Calculations on AlNb4C3 MAX phase with phonons alone in r2SCAN, at 300 K yield an electron MFP at 300 K from r²SCAN of 5.6 nm.